LaYO3 (C2/m) by r2SCAN → Γ-point frequency of the computational cell's topmost phonon branch 562.1 cm^-1
HfZr2VN2 (Amm2, No. 38) by MACE-MPA-0 (machine-learned potential) → Γ-point frequency of the computational cell's topmost phonon branch 468.7 cm^-1
Cs3Rb3Cl2Br4 (C2, No. 5) by r2SCAN → Γ-point frequency of the computational cell's topmost phonon branch 117.2 cm^-1, energy relative to the composition-weighted average of Cs3ClBr2 and Rb3ClBr2 in their Immm forms 4.740 meV atom⁻¹
ScZrAg4 (P4/mmm) by PET-OMat-S (machine-learned potential) → Γ-point frequency of the computational cell's topmost phonon branch 216.5 cm^-1
BiSb3Se6 (Pmn21, No. 31) by r²SCAN+D3(BJ) → Γ-point frequency of the computational cell's topmost phonon branch 224.9 cm^-1, energy relative to the composition-weighted average of Sb2Se3 and Bi2Se3 in their Pnma forms 2.922 meV atom⁻¹
CdAl2S4 (I4/m, No. 87) by r2SCAN → Γ-point frequency of the computational cell's topmost phonon branch 496.2 cm^-1
InAl2PSb2 (Imm2, No. 44) by PBEsol → Γ-point frequency of the computational cell's topmost phonon branch 419.3 cm^-1
Mn3HgTe4 (P1, No. 1), uniaxial strain ∥ [010]: +1.5% by PBEsol → Γ-point frequency of the computational cell's topmost phonon branch 204.8 cm^-1, maximum site-projected spin moment 4.191 Bohr magnetons, ΔE vs. the undeformed cell 0.951 meV atom⁻¹, applied uniaxial stress (σ > 0 for tension) 0.685 GPa
Ba5SrO2S4 (C2/m, No. 12) by HSE06 → Γ-point frequency of the computational cell's topmost phonon branch 308.4 cm^-1, energy relative to the composition-weighted average of Ba3OS2 and Sr3OS2 in their P-3m1 forms 0.388 meV atom⁻¹
Cu2CrScO4 (P2/m, No. 10), fixed Cu2CrGaO4 cell by PBEsol → Γ-point frequency of the computational cell's topmost phonon branch 780.0 cm^-1, maximum site-projected spin moment 2.435 Bohr magnetons
Mg4BiSbAs2O12 (Amm2) by MACE-MPA-0 (machine-learned potential) → Γ-point frequency of the computational cell's topmost phonon branch 901.4 cm^-1
Ag2HgSiSe4 (Pmn21, No. 31) by MACE-MPA-0 (machine-learned potential) → Γ-point frequency of the computational cell's topmost phonon branch 372.4 cm^-1
Cs4K2Rb2Se3S (Fmm2, No. 42) by r2SCAN → Γ-point frequency of the computational cell's topmost phonon branch 150.1 cm^-1, energy relative to the composition-weighted average of Cs2KRbS2 and Cs2KRbSe2 in their P-4m2 forms 1.520 meV atom⁻¹
NaLiScMnSe4 (P2/m, No. 10) by PET-OMat-S (machine-learned potential) → Γ-point frequency of the computational cell's topmost phonon branch 265.6 cm^-1, energy relative to the composition-weighted average of Li2ScMnSe4 and Na2ScMnSe4 in their P2/m forms 20.09 meV atom⁻¹
P2SSe2 (Immm) by MACE-MPA-0 (machine-learned potential) → Γ-point frequency of the computational cell's topmost phonon branch 294.4 cm^-1
zinc-blende GaN by HSE06 → Γ-point frequency of the computational cell's topmost phonon branch 699.7 cm^-1
CoAs (Pnma) by PET-OMat-S (machine-learned potential) → Γ-point frequency of the computational cell's topmost phonon branch 293.5 cm^-1
Ti2WPd (Immm, No. 71) by SevenNet-l3i5 (machine-learned potential) → Γ-point frequency of the computational cell's topmost phonon branch 238.6 cm^-1
chalcopyrite LiInTe2 (I-42d) by HISS → Γ-point frequency of the computational cell's topmost phonon branch 321.3 cm^-1
RbNaZnO2 (C2/m) by r2SCAN → Γ-point frequency of the computational cell's topmost phonon branch 531.5 cm^-1
KNaCuAs (Ama2, No. 40) by HSE06 → Γ-point frequency of the computational cell's topmost phonon branch 278.1 cm^-1, energy relative to the composition-weighted average of Na2CuAs and K2CuAs in their Cmcm forms 34.85 meV atom⁻¹
ZrSn3O8 (Cm, No. 8) by rigid-ion Morse (force field) → Γ-point frequency of the computational cell's topmost phonon branch 940.4 cm^-1, energy relative to the composition-weighted average of SnO2 and ZrO2 in their C2/m forms 2.483 meV atom⁻¹
K2WO2F4 (C2/m, No. 12) by r²SCAN+D3(BJ)-ATM → Γ-point frequency of the computational cell's topmost phonon branch 876.5 cm^-1
Be2Zn3CdSeS3Te2 (P1) by r2SCAN → Γ-point frequency of the computational cell's topmost phonon branch 514.8 cm^-1, energy relative to the composition-weighted average of Be2Zn3CdSe4Te2 and Be2Zn3CdS4Te2 in their P1 forms 9.901 meV atom⁻¹